Calculated properties

When the monoclinic LaNiAl (001) surface (C2/m, No. 12) is calculated with RPBE, the ΔE_ads of undissociated N2 at the RPBE level is -0.59 eV.